DFT results

| crystal | space group | case | functional | surface energy [J/m2] |
|---|---|---|---|---|
| ZnCr2F12 | P-1 | (001) surface | r2SCAN+rVV10 | 0.14 |
| TaAg$_2$(10$\bar{1}$1) surface | P6/mmm | - | r2SCAN | 1.72 |
| Sc$_5$Se$_2$(11$\bar{1}$) surface | C2/c | - | r2SCAN | 1.02 |
| Sr2FeO4 | I4/mmm | (001) surface | r2SCAN | 0.65 |
| Ba$_2$CdS$_3$(210) surface | Pnma | - | r2SCAN+rVV10 | 0.62 |
| MnFeGe | P-3m1 | (10-12) surface | r2SCAN | 1.30 |
| boron(011) surface | Pnnm | - | r2SCAN | 2.59 |
| Rb$_2$KAlO$_3$(001) surface | C2/m | - | r2SCAN | 0.46 |